Simulation summary

r2SCAN gives intermetallic NiPdCu6 in P4/mmm a (ρλ)_max (worst transport axis) of 8.67 ×10⁻¹⁶ Ω m².

r2SCAN predicts that the strontium copper germanide SrCu4Ge2 in Cmmm has a (ρλ)_max (worst transport axis) of 13.1 ×10⁻¹⁶ Ω m².

r2SCAN predicts that ScPd8Bi2 in Immm has a (ρλ)_max (worst transport axis) of 29.1 ×10⁻¹⁶ Ω m².

r2SCAN gives La2Cu2Ag in Cmmm a (ρλ)_max (worst transport axis) of 15.4 ×10⁻¹⁶ Ω m².

r2SCAN gives intermetallic La3Zn2Al3 in Cmcm a (ρλ)_max (worst transport axis) of 68.2 ×10⁻¹⁶ Ω m².

r2SCAN gives MgZn10In in Pmmm a (ρλ)_max (worst transport axis) of 11.2 ×10⁻¹⁶ Ω m².

r2SCAN gives Sc8Ga2Sn in C2/m a (ρλ)_max (worst transport axis) of 37.0 ×10⁻¹⁶ Ω m² and a transport spin polarization Pt of 25 %.

r2SCAN predicts that intermetallic Ca2AgAu in P21/m has a (ρλ)_max (worst transport axis) of 20.7 ×10⁻¹⁶ Ω m².

r2SCAN predicts that Zr3NiRh2 in Cmmm has a (ρλ)_max (worst transport axis) of 9.69 ×10⁻¹⁶ Ω m².

r2SCAN predicts that VW2B2 in P4/mbm has a (ρλ)_max (worst transport axis) of 19.0 ×10⁻¹⁶ Ω m².

r2SCAN gives intermetallic Ag5AuSn in C2/c a (ρλ)_max (worst transport axis) of 17.4 ×10⁻¹⁶ Ω m².

r2SCAN predicts that Ca2Mg3Al in R-3m has a (ρλ)_max (worst transport axis) of 15.8 ×10⁻¹⁶ Ω m².

r2SCAN gives Ni in I4/mmm a (ρλ)_max (worst transport axis) of 5.33 ×10⁻¹⁶ Ω m² and a transport spin polarization Pt of 5 %.

r2SCAN predicts that intermetallic CaMgAuGa in Cmc21 has a (ρλ)_max (worst transport axis) of 23.5 ×10⁻¹⁶ Ω m².

r2SCAN gives La8Au2Al in Imm2 a (ρλ)_max (worst transport axis) of 35.8 ×10⁻¹⁶ Ω m².

r2SCAN predicts that intermetallic Co2Ni2Pt in C2/m has a (ρλ)_max (worst transport axis) of 7.76 ×10⁻¹⁶ Ω m² and a transport spin polarization Pt of 43 %.

r2SCAN gives intermetallic Ba8Rh3Ag2 in C2/m a (ρλ)_max (worst transport axis) of 59.3 ×10⁻¹⁶ Ω m² and a transport spin polarization Pt of 13 %.

r2SCAN gives the palladium platinum silicide PdPt3Si2 in Pmc21 a (ρλ)_max (worst transport axis) of 53.6 ×10⁻¹⁶ Ω m².

r2SCAN gives intermetallic MgRhAuIn in P4mm a (ρλ)_max (worst transport axis) of 14.6 ×10⁻¹⁶ Ω m².

r2SCAN gives Mg3AgAl3Ge2 in P-62m a (ρλ)_max (worst transport axis) of 20.9 ×10⁻¹⁶ Ω m².

r2SCAN gives La2Mg15Zn2 in R-3m a (ρλ)_max (worst transport axis) of 28.5 ×10⁻¹⁶ Ω m².

r2SCAN predicts that intermetallic Mg3Ag4Ga in R-3m has a (ρλ)_max (worst transport axis) of 13.1 ×10⁻¹⁶ Ω m².

r2SCAN gives intermetallic Ni4Cu3Sn in Pmma a (ρλ)_max (worst transport axis) of 14.8 ×10⁻¹⁶ Ω m².

r2SCAN predicts that intermetallic W4MoCr5 in P4/mmm has a (ρλ)_max (worst transport axis) of 12.3 ×10⁻¹⁶ Ω m² and a transport spin polarization Pt of -25 %.